According to r²SCAN+rVV10, AuCu2GeTe4 in I-42m has a states at Fermi level with spin-orbit coupling of 0.44 per eV per atom. According to r²SCAN, Pd2AlSn4 in R-3m has a states at Fermi level with spin-orbit coupling of 0.36 per eV per atom. At the r²SCAN level, Ti6Nb3Au in P21/m shows a states at Fermi level with spin-orbit coupling of 1.07 per eV per atom. At the r²SCAN level, AuPd2Sr6 in P-31m shows a states at Fermi level with spin-orbit coupling of 0.57 per eV per atom. According to r²SCAN, GaPtSr2N in P21/m has a states at Fermi level with spin-orbit coupling of 0.31 per eV per atom. According to r²SCAN, Pt7HfGe2 in I4/mmm has a states at Fermi level with spin-orbit coupling of 0.26 per eV per atom. At the r²SCAN level, W2Ni3Ir4 in C2/m shows a states at Fermi level with spin-orbit coupling of 0.91 per eV per atom and a cohesive energy with spin-orbit coupling of 6.25 eV/atom. At the r²SCAN+rVV10 level, YCaBa2Te4 in P2/m shows a states at Fermi level with spin-orbit coupling of 0.28 per eV per atom.